amorphous SiO2 bearing 4.1 OH groups per square nanometer, C atom (in C2H6NSb; bonded to 3 H and N; one of 2 alike) of the adsorbed product of the step O-H* + O-Sb(NMe2)2* → (O)2Sb(NMe2)* + HNMe2 (earlier: Sb(NMe2)3 binds at O-H and loses NMe2 as HNMe2), adsorbate coverage of 0.69 per nm² / r2SCAN on r2SCAN+rVV10 geometries (remark: one small patch, and a learned potential made the glass; the surface is metastable, as it has a lower form; the product may have lower forms) / ground-state Bader charge of C 0.38 e / spread of initial-state C 1s binding-energy shifts over like sites (maximum minus minimum) 0.15 eV
clean Ir(111), ordered monolayer of the phosphonic acid C6H7O3P (R-PO(OH)2 → RPO3* + H2, R = phenyl), coverage 4.49 molecules nm⁻², 2 per surface cell / rev-vdW-DF2 (remark: this kind of calculation missed its lab check; such changes were mostly too negative) / coating-induced work function change -2.03 eV
a-InGaZnO (In:Ga:Zn = 1:4:1), O atom (bonded to 1 In and 2 Ga; 3.68 Å from the defect) at an O vacancy (charge +2; the missing O was bonded to 2 In and 1 Ga; nearest metals In at 2.3 Å, Ga at 2.7 Å, In at 2.8 Å, Ga at 3.1 Å and Ga at 3.3 Å) / HSE06 on r2SCAN geometries (remark: such values missed their lab check; a learned potential made the glass) / NQCC C_Q for ¹⁷O 5.08 MHz
a single Co adatom on two layers of pseudomorphic Ni on Cu(100) / DFT-PBEsol (remark: not checked against measurements; the added element's arrangement is assumed) / hopping barrier along the easiest diffusion direction 0.868 eV / exchange diffusion barrier with a surface atom 0.685 eV
Ta2N (P-31m), Ta-site Mg / DFT-r2SCAN / Bader charge on Mg 1.65 e / Mg site moment, m(Mg) 0 μB / trace of the relaxation volume tensor -0.3 Å3 / shortest Mg-N interatomic distance 2.19 Å
amorphous Al2O3 with 7.2 F per nm², intact adsorbed H2O2, coverage 0.90 per nm² / r2SCAN on r2SCAN+rVV10 geometries (remark: one small patch, and a learned potential made the glass; the surface is metastable, as it has a lower form; a bond of the surface opens) / adsorption-induced vacuum level shift ΔE_vac (relative to the surface without adsorbate) -0.31 eV
a-InGaZnO (In:Ga:Zn = 3:2:1), O atom (neighbours Ga at 1.83 Å (which has 3 O), Ga at 1.88 Å (4 O), Zn at 2.01 Å (4 O); 1.74 Å from the defect) at an O vacancy (charge 0; the missing O was bonded to 1 In, 1 Ga and 1 Zn; nearest metals Zn at 2.1 Å, In at 2.3 Å, Ga at 2.5 Å, Ga at 2.6 Å and Zn at 3.2 Å) / HSE06 ΔSCF on r2SCAN geometries (remark: not checked against measurements; a learned potential made the glass) / O 1s binding energy relative to the average for oxygen in the defect-free film -0.01 eV
polar Pca2₁ phase of ZrO2 with 6.25 cat.% Sn, Zr30Sn2O64 SQS (one configuration), (001) film, in-plane strain -2% biaxial, single domain, long axis labelled 1, polarization axis labelled 3 with its sense taken from the fluorite parent / r2SCAN+rVV10 (remark: not checked against measurements) / piezoelectric stress coefficient e33 -1.14 C m⁻² / piezoelectric stress coefficient e31 -1.18 C m⁻² / piezoelectric stress coefficient e32 -2.02 C m⁻² / piezoelectric stress coefficient e15 -0.12 C m⁻² / piezoelectric stress coefficient e24 0.77 C m⁻²
gas-phase RhH2Cl···AlH3 adduct formed prior to ligand exchange to RhH3 and AlH2Cl, multiplicity: singlet / ωB97X-D3(BJ) / S − S(separated reactants) at 298 K and 1 bar -136.5 J/(mol K) / length of the additional Rh-Al bond between the two reactants 2.41 Å / Mayer bond order of the additional Rh–Al bond between the two reactants 0.69 / length of the additional H-Al bond between the two reactants 1.97 Å / Mayer bond order of the additional H–Al bond between the two reactants 0.21 / overall charge on the first reactant's atoms by Hirshfeld (stockholder) partitioning -0.01 e
monoclinic ZrO2 (P2_1/c), Zr-site Mg adjacent to an O vacancy, charge +1, spin 1/2, on the O site with 3 Zr at a mean 2.09 Å, about C1 symmetry, nucleus: Zr with 7 O at 2.09 to 2.34 Å, 3.9 Å from the atom with the most spin / r2SCAN on HSE06 geometries (remark: this charge is never the stable one; the isotropic part lacks core polarization; in a test radical the isotropic part was over 25% off the all-electron value) / ⁹¹Zr dipolar hyperfine term T (A∥ = a_iso + 2T) 0.11 MHz
h-BN (P6_3/mmc), N-site C adjacent to N-site C, at the measured lattice, charge +1, spin 1/2, about C2v symmetry, nucleus: B with 1 N at 1.42 Å and 2 C at 1.51 Å, 1.51 Å from the atom with the most spin / DD-PBE0 on HSE06 geometries / isotropic ¹¹B hyperfine coupling constant -17.3 MHz / ¹¹B anisotropic hyperfine constant b (A∥ = a + 2b) 2.92 MHz / ¹¹B quadrupolar coupling constant CQ 4.24 MHz / ∫(ρ↑ − ρ↓) dV over the atom's Voronoi cell 0.065 electrons
amorphous In-Zn mixed oxide with a molar In-to-Zn ratio of 1:2, 12 O atoms (those within 4 Å of the defect) at an O vacancy (charge 0; the missing O was bonded to 2 In and 2 Zn; nearest metals In at 1.8 Å, Zn at 1.8 Å, Zn at 2.5 Å, In at 2.7 Å and Zn at 3.1 Å) / DFT-r2SCAN (remark: not checked against measurements; a learned potential made the glass) / mean initial-state ΔEB(O 1s) relative to the same atoms with no defect 0.06 eV